Computed values

When Ag2AuSn (P4/mmm) is calculated with MACE-MPA-0 (machine-learned potential), the heat of formation is -0.05 eV/atom.

We ran vdW-DF-C09 on AuAgTa₃ (Cm) (remark: doubtful: it includes the strain energy of another functional's geometry) and found that its ΔE relative to the I4mm configuration is 1.210 meV atom⁻¹.

We ran r²SCAN+rVV10 on TaNiGe (P4/nmm) (remark: doubtful: it includes the strain energy of another functional's geometry) and found that its heat of formation is -0.40 eV/atom.

When TiZrThO₆ (Cm) (under uniaxial strain of +0.8% in the [100] direction) is calculated with HSE06+BSE (remark: doubtful), the binding energy of the lowest zero-momentum exciton is 0.902 eV, the lowest optically allowed excitonic transition energy is 4.228 eV and the refractive index n at 589 nm with electron-hole interaction is 2.216.

We ran OFR2 on OsCrNb₄B₄ (P4/m) and found that its heat of formation is -0.66 eV/atom.

We ran SevenNet-l3i5 (machine-learned potential) on Fe₄ReV₅ (P4/mmm) and found that its heat of formation is -0.23 eV/atom.

We ran PET-OMAD-S (machine-learned potential) on ordered ZnSn₀.₅Si₀.₅Sb₂ (I4̄) and found that its lowest zone-center optical phonon frequency (negative if imaginary) is 50.24 cm-1.

We ran WC on V2Pd3Zn (P4/mmm) and found that its DOS within ~0.2 eV of EF is 0.751 states/eV per atom.

When an isolated sheet of GeBiSbTe₄ (biaxially strained in plane by +3.6%) is calculated with PET-MAD-S 1.6 (machine-learned potential), the strain-induced change in total energy is 14.09 meV atom⁻¹ and the average in-plane stress (tensile positive) is 2.576 N/m.

We ran PET-OMAD-S (machine-learned potential) on ordered InAs₀.₁₂₅P₀.₃₇₅Sb₀.₅ (C2) and found that its bulk modulus K is 50 GPa.

We ran GGA-PBEsol on CO2 (P21/c) and found that its calculated density is 2.865 g/cm^3, its mean nearest-neighbor separation is 1.378 Å, its a-axis length is 11.07 Å, its unit-cell parameter b is 4.048 Å, its c-axis length is 14.03 Å and its β angle of the conventional unit cell is 103.1 °. Measurements on CO2 (solid, Pa-3) find a density of 1.627 g/cm³ (143 K).

When W₂HfTa (Fm3̄m) (using the TaNbW₂ cell parameters) is calculated with r²SCAN, the bulk modulus K is 254 GPa.

When Ga₅FeLa (P4/mmm) is calculated with r²SCAN (remark: not the ground state; doubtful), the DOS within ~0.2 eV of EF is 0.464 states/eV per atom.

We ran GGA-PBEsol on ordered In₀.₄Al₀.₆P (R3m) and found that its heat of formation is -0.40 eV/atom.

When Ni₁₀Mn (C2/m) is calculated with PBEsol+SOC, the computed electronic band gap is 0.00 eV.

When PbClI (Pnma) is calculated with GLLB-SC (remark: doubtful), the hole conductivity effective mass (directional harmonic mean) is 1.978 m₀.

When SnAl₂BaO₆ (P4/mmm) is calculated with r²SCAN, the calculated density is 6.323 g/cm^3, the mean nearest-neighbor separation is 2.005 Å, the a-axis length is 3.801 Å, the c-axis length is 7.379 Å and the average nearest-neighbor distance at the 12-coordinate Sn site is 2.552 Å.

We ran r²SCAN+rVV10 on Fe₇Pd₃ (C2/m) (non-spin-polarized) and found that its DOS within ~0.4 eV of EF is 1.744 states/eV per atom.

When InGa4AsPSb3 (P1) is calculated with MGGAC, the computed electronic band gap is 1.05 eV.

When Mg3Sn3Se2Te4 (C2/m) (+3% uniaxial strain along [001], other dimensions held) is calculated with GGA-PBEsol, the strain-induced change in total energy is 4.947 meV atom⁻¹ and the uniaxial stress (+ tensile, − compressive) is 1.841 GPa.

We ran EAM (force field) on mu-Co₆Ta₇ and found that its V/N is 14.6 A^3/atom.

We ran GGA-PBEsol on CdAsP (R3m) and found that its lowest zone-center optical phonon frequency (negative if imaginary) is 61.64 cm-1.

When IrNbPb₂O₆ (Fm3̄m) is calculated with GGA-PBEsol, the V/N is 12.7 A^3/atom.

We ran r²SCAN+D3(BJ) on Sc2GeAt2 (R-3m) (-1% biaxial strain in the (0001) plane) and found that its strain perpendicular to the (0001) plane is 0.579 %.